Calculated properties

Compound & Case & Functional & Remark & Result \\
\hline
gaseous TeH(NiPr2) & name: (diisopropylamido)hydridotellurium & G0W0@ωB97X-D3(BJ)//ωB97X-D3(BJ) & not checked against measurements & binding energy of occupied level 8 (counted from the highest, with levels of like energy grouped) 12.7 eV; binding energy of occupied level 9 (counted from the highest, with levels of like energy grouped) 13.6 eV; binding energy of occupied level 10 (counted from the highest, with levels of like energy grouped) 13.8 eV; binding energy of occupied level 11 (counted from the highest, with levels of like energy grouped) 13.9 eV; binding energy of occupied level 12 (counted from the highest, with levels of like energy grouped) 14.3 eV; binding energy of occupied level 13 (counted from the highest, with levels of like energy grouped) 14.9 eV \\
gaseous ZnH(NMe2) & name: (dimethylamido)hydridozinc & G0W0@ωB97X-D3(BJ)//ωB97X-D3(BJ) & not checked against measurements & binding energy of occupied level 8 (counted from the highest, with levels of like energy grouped) 15.5 eV; binding energy of occupied level 9 (counted from the highest, with levels of like energy grouped) 17.1 eV; binding energy of occupied level 10 (counted from the highest, with levels of like energy grouped) 17.2 eV; binding energy of occupied level 11 (counted from the highest, with levels of like energy grouped) 20.1 eV; binding energy of occupied level 12 (counted from the highest, with levels of like energy grouped) 22.7 eV; binding energy of occupied level 13 (counted from the highest, with levels of like energy grouped) 27.1 eV \\
gaseous SnH2(C2H4) & name: (ethylene)dihydridotin & G0W0@ωB97X-D3(BJ)//ωB97X-D3(BJ) & not checked against measurements & binding energy of occupied level 8 (counted from the highest, with levels of like energy grouped) 20.4 eV; binding energy of occupied level 9 (counted from the highest, with levels of like energy grouped) 25.4 eV \\
gaseous Te(SiH3)Cl & name: chloro(silyl)tellurium & G0W0@ωB97X-D3(BJ)//ωB97X-D3(BJ) & not checked against measurements & binding energy of occupied level 8 (counted from the highest, with levels of like energy grouped) 17.8 eV; binding energy of occupied level 9 (counted from the highest, with levels of like energy grouped) 20.0 eV; binding energy of occupied level 10 (counted from the highest, with levels of like energy grouped) 25.1 eV \\
gaseous Te(OH)2 & name: dihydroxotellurium & G0W0@ωB97X-D3(BJ)//ωB97X-D3(BJ) & not checked against measurements & binding energy of occupied level 8 (counted from the highest, with levels of like energy grouped) 20.5 eV; binding energy of occupied level 9 (counted from the highest, with levels of like energy grouped) 31.1 eV \\
gaseous Sb(NEtMe)2(OH) & name: bis(ethylmethylamido)(hydroxo)antimony & G0W0@ωB97X-D3(BJ)//ωB97X-D3(BJ) & not checked against measurements & binding energy of occupied level 8 (counted from the highest, with levels of like energy grouped) 13.1 eV; binding energy of occupied level 9 (counted from the highest, with levels of like energy grouped) 13.3 eV; binding energy of occupied level 10 (counted from the highest, with levels of like energy grouped) 13.9 eV; binding energy of occupied level 11 (counted from the highest, with levels of like energy grouped) 14.6 eV; binding energy of occupied level 12 (counted from the highest, with levels of like energy grouped) 14.9 eV; binding energy of occupied level 13 (counted from the highest, with levels of like energy grouped) 15.7 eV \\
gaseous SiMe(SH) & name: methyl(sulfanyl)silicon & G0W0@ωB97X-D3(BJ)//ωB97X-D3(BJ) & not checked against measurements & binding energy of occupied level 8 (counted from the highest, with levels of like energy grouped) 22.4 eV; binding energy of occupied level 9 (counted from the highest, with levels of like energy grouped) 23.0 eV \\
gaseous InMe2(hfac) & name: (hexafluoroacetylacetonato)dimethylindium & G0W0@ωB97X-D3(BJ)//ωB97X-D3(BJ) & not checked against measurements & binding energy of occupied level 8 (counted from the highest, with levels of like energy grouped) 14.9 eV; binding energy of occupied level 9 (counted from the highest, with levels of like energy grouped) 15.2 eV; binding energy of occupied level 10 (counted from the highest, with levels of like energy grouped) 15.5 eV; binding energy of occupied level 11 (counted from the highest, with levels of like energy grouped) 16.0 eV; binding energy of occupied level 12 (counted from the highest, with levels of like energy grouped) 16.0 eV; binding energy of occupied level 13 (counted from the highest, with levels of like energy grouped) 16.8 eV \\
gaseous Al(C5Me5)Me2 & name: dimethyl(pentamethylcyclopentadienyl)aluminium & G0W0@ωB97X-D3(BJ)//ωB97X-D3(BJ) & not checked against measurements & binding energy of occupied level 8 (counted from the highest, with levels of like energy grouped) 12.8 eV; binding energy of occupied level 9 (counted from the highest, with levels of like energy grouped) 13.2 eV; binding energy of occupied level 10 (counted from the highest, with levels of like energy grouped) 13.4 eV; binding energy of occupied level 11 (counted from the highest, with levels of like energy grouped) 14.0 eV; binding energy of occupied level 12 (counted from the highest, with levels of like energy grouped) 14.7 eV; binding energy of occupied level 13 (counted from the highest, with levels of like energy grouped) 14.7 eV \\
gaseous GaCp & name: (cyclopentadienyl)gallium & G0W0@ωB97X-D3(BJ)//ωB97X-D3(BJ) & not checked against measurements & binding energy of occupied level 8 (counted from the highest, with levels of like energy grouped) 22.4 eV; binding energy of occupied level 9 (counted from the highest, with levels of like energy grouped) 25.3 eV; binding energy of occupied level 10 (counted from the highest, with levels of like energy grouped) 27.0 eV \\
gaseous TePh2 & name: diphenyltellurium & G0W0@ωB97X-D3(BJ)//ωB97X-D3(BJ) & not checked against measurements & binding energy of occupied level 8 (counted from the highest, with levels of like energy grouped) 12.6 eV; binding energy of occupied level 9 (counted from the highest, with levels of like energy grouped) 13.0 eV; binding energy of occupied level 10 (counted from the highest, with levels of like energy grouped) 13.0 eV; binding energy of occupied level 11 (counted from the highest, with levels of like energy grouped) 13.7 eV; binding energy of occupied level 12 (counted from the highest, with levels of like energy grouped) 14.5 eV; binding energy of occupied level 13 (counted from the highest, with levels of like energy grouped) 15.1 eV \\
gaseous InMe2(tBu) & name: (tert-butyl)dimethylindium & G0W0@ωB97X-D3(BJ)//ωB97X-D3(BJ) & not checked against measurements & binding energy of occupied level 8 (counted from the highest, with levels of like energy grouped) 14.9 eV; binding energy of occupied level 9 (counted from the highest, with levels of like energy grouped) 15.5 eV; binding energy of occupied level 10 (counted from the highest, with levels of like energy grouped) 17.7 eV; binding energy of occupied level 11 (counted from the highest, with levels of like energy grouped) 21.3 eV; binding energy of occupied level 12 (counted from the highest, with levels of like energy grouped) 22.1 eV; binding energy of occupied level 13 (counted from the highest, with levels of like energy grouped) 23.6 eV \\
gaseous GaH2(OMe) & name: dihydrido(methoxo)gallium & G0W0@ωB97X-D3(BJ)//ωB97X-D3(BJ) & not checked against measurements & binding energy of occupied level 8 (counted from the highest, with levels of like energy grouped) 26.6 eV; binding energy of occupied level 9 (counted from the highest, with levels of like energy grouped) 30.4 eV \\
gaseous BCl3(PH3) & name: trichloro(phosphine)boron & G0W0@ωB97X-D3(BJ)//ωB97X-D3(BJ) & not checked against measurements & binding energy of occupied level 8 (counted from the highest, with levels of like energy grouped) 23.3 eV; binding energy of occupied level 9 (counted from the highest, with levels of like energy grouped) 24.5 eV; binding energy of occupied level 10 (counted from the highest, with levels of like energy grouped) 25.9 eV \\
gaseous Zn(CH2tBu)Cl & name: chloro(neopentyl)zinc & G0W0@ωB97X-D3(BJ)//ωB97X-D3(BJ) & not checked against measurements & binding energy of occupied level 8 (counted from the highest, with levels of like energy grouped) 14.3 eV; binding energy of occupied level 9 (counted from the highest, with levels of like energy grouped) 15.5 eV; binding energy of occupied level 10 (counted from the highest, with levels of like energy grouped) 15.7 eV; binding energy of occupied level 11 (counted from the highest, with levels of like energy grouped) 17.3 eV; binding energy of occupied level 12 (counted from the highest, with levels of like energy grouped) 17.4 eV; binding energy of occupied level 13 (counted from the highest, with levels of like energy grouped) 17.5 eV \\